- Ag1 F12 P2 in P1̄, sheet, 1-layer: vdW-DF-cx (remark: doubtful: the average over energy may be far from the value at the Fermi level itself, and can even change the other way) near-Fermi-level density of states (DOS, window half-width ≈ 0.2 eV) 0.379 states/eV per atom
- Ag2 Co2 Cu3 in Cm, Pb_Ag (next to 4 Ag, 5 Co and 3 Cu), site fraction 1/10: PET-OMat-S (machine-learned potential) substitution energy 0.50 eV
- (100)-oriented Ruddlesden-Popper Sr₂TiO₄ surface, 5.8 Å thin film: HSE average nearest-neighbor distance ⟨dNN⟩ 2.084 Å, height difference between the highest and lowest nuclei in the film 4.040 Å, minimum atomic pair distance r_min 1.854 Å
- C1 N1 in Pnnm, Se_N, site fraction 1/32: GGA-PBEsol (remark: doubtful) calculated largest energy gap near the Fermi level 1.255 eV
- ordered Cd₀.₄Zn₀.₆O in Imm2, Ga_Cd, site fraction 1/6: HSE calculated largest energy gap near the Fermi level 1.406 eV, calculated ε(lowest unoccupied) − ε(highest occupied) 0.000 eV; vs experiment: Cd0.4Zn0.6O (alloy, wurtzite, P63mc): optical gap 2.95 eV (direct, electrodeposited polycrystalline film, optical transmission)
- (100)-oriented Pb4 Sn1 Te5 surface in I4/mmm, 9.1 Å thin film: MACE-MPA-0 (machine-learned potential) E_surf 0.19 J/m2
- (112̄0)-oriented Ca1 Hg1 I2 surface in R3̄m, 11.0 Å thin film: r2SCAN+SOC (remark: doubtful: it includes the strain energy of another functional's geometry) E_surf 0.18 J/m2
- wurtz-stannite Cu₂CdSiS₄, Sb_Si, site fraction 1/4: r²SCAN M_tot per cell 1 μ_B, largest atomic spin magnetic moment 0.171 μ_B
- Fe2 Pd1 Pt1 Sb4 Ti4 in I4̄: MACE-MPA-0 (machine-learned potential) bulk elastic modulus 150 GPa
- Ta3W3Mo in Cm, neutral Ta vacancy (site 1 of 3), 28-atom cell: GGA-PBEsol near-Fermi-level density of states (DOS, window half-width ≈ 0.4 eV) 0.660 states/eV per atom
- InAlSbAs in P3m1, (11-20) surface, 8.6 Å film: HSE calculated band gap 1.80 eV
- N3 W1 Y1 in Pmc2₁: GGA-PBEsol enthalpy of formation -1.09 eV atom⁻¹
- Ba2Ir3O9 in I23, Sr substituting for Ba, 1 in 4: BEEF-vdW near-Fermi-level density of states (DOS, window half-width ≈ 0.4 eV) 0.645 states/eV per atom
- HfPd9Zn2 in P4/mmm, In substituting for Zn, 1 in 4: r²SCAN lattice parameter a 3.940 Å, lattice constant c 11.78 Å, average distance from the impurity site to the 12 nearest atoms 2.807 Å, ΔV/V (per-atom volumes) 1.665 %
- Hf1 Pt2 S6 in R3̄, Bi_Hf, site fraction 1/4: optB88-vdW (remark: doubtful: the moment doesn't fit the electron count, so bands are partly filled on this k-mesh) M_tot per cell 0.742 μ_B, largest atomic spin magnetic moment 0.085 μ_B
- (101̄0)-oriented 211 MAX phase Hf₂AlC surface, 14.0 Å thin film: GGA-PBEsol WF 3.92 eV
- As5 Ca2 Ir8 La2 P3 in Imm2: PET-OMat-S (machine-learned potential) enthalpy of formation -0.71 eV atom⁻¹
- Ca2 Pt1 Sr1 Y1 in P4/mmm, Yᵢ⁰, relative to the pure elements, supercell of 30 atoms: r²SCAN (remark: doubtful: the cell, or its vacuum, may be too small for this result) defect formation energy 0.49 eV
- Ac3 I1 O4 in P4/mmm, Te_I, site fraction 1/4: GGA-PBEsol M_tot per cell 0.997 μ_B, largest atomic spin magnetic moment 0.412 μ_B
- Li2 S2 Si1 Te2 Zn1 in C2: GGA-PBEsol mh* (harmonic average over directions) 1.125 m0, G_Hill 16.66 GPa, Hill-averaged Young's modulus 43.84 GPa, highest zone-center phonon frequency of the computed cell 503.3 cm⁻¹, Voigt-Reuss-Hill Poisson ratio ν_VRH 0.316, longitudinal wave velocity of the polycrystalline aggregate 3.994 km s⁻¹
- Al1 In5 P5 Sb1 in P3m1, In_P⁰ (site 2 of 5), relative to the pure elements, supercell of 48 atoms: LDA (remark: doubtful: it includes the strain energy of another functional's geometry) defect formation energy 2.27 eV
- (110)-oriented ordered PbSe₀.₅Te₀.₅ surface in P4/nmm, 9.4 Å thin film: r²SCAN E_surf 0.21 J/m2
- Au2 Ga1 Y3 in P4/mmm, Ca_Y (next to 4 Au and 4 Ga), site fraction 1/12: r²SCAN lattice parameter a 3.582 Å, lattice constant c 10.78 Å, average distance from the impurity site to the 8 nearest atoms 3.149 Å, ΔV/V (per-atom volumes) 0.275 %
- Al1 Ru4 Ta2 Ti1, (110) film, ~9 Å thick: r²SCAN WF 4.60 eV
- (101)-oriented H4 Na2 Pd1 surface in I4/mmm, 12.3 Å thin film: r²SCAN E_surf 0.22 J/m2
- Y2Pt6Al, (001) film, about 12 Å thick (on the ordered crystal's own axes), with Cu for the outermost Pt: GGA-PBEsol average nearest-neighbor distance ⟨dNN⟩ 2.559 Å, height difference Δz between the highest and lowest atoms 9.530 Å, nearest-neighbour separation between a substitutional atom and the host film 2.434 Å
- Ga1 In5 Se5 Te1 in P3m1, Ge_Ga, site fraction 1/4: r2SCAN+D3(BJ) (remark: doubtful: the moment doesn't fit the electron count, so bands are partly filled on this k-mesh) M_tot per cell 0.556 μ_B, largest atomic spin magnetic moment 0.111 μ_B
- Ga6 Se1 Te5 in Cm, sheet, 1-layer: r2SCAN+D4 calculated band gap 1.78 eV
- C3 Nb4 Ta1 V1 in P3m1, Taᵢ⁰, relative to the pure elements, supercell of 36 atoms: HSE (remark: doubtful: it includes the strain energy of another functional's geometry) defect formation energy 7.49 eV
- Ag1 Al3 P2 Te2 in P4̄m2: r²SCAN average electron effective mass 0.41 m0
- (110)-oriented In2 Ir3 V1 surface in P4/mmm, 6.2 Å thin film: r²SCAN calculated band gap 0.00 eV
- Fe1 Pt6 V2 in P6̄2m, neutral vanadium on the platinum site (12-fold site), 27 atoms/cell: GGA-PBEsol (remark: not the ground state; doubtful) average outward displacement of the defect's nearest neighbors -0.029 Å, largest displacement magnitude among host-lattice atoms 0.083 Å